Simulation summary

* paratellurite (tellurium dioxide), O-site Se: hybrid DFT (HSE06) shortest Se–O bond length, q = +4 1.72 Å, Se off-site displacement, q = +4 1.09 Å, shortest Se–O bond length, q = +2 1.82 Å, Se off-site displacement, q = +2 0.77 Å, shortest Se–Te bond length, q = 0 2.46 Å, Se off-site displacement, q = 0 0.49 Å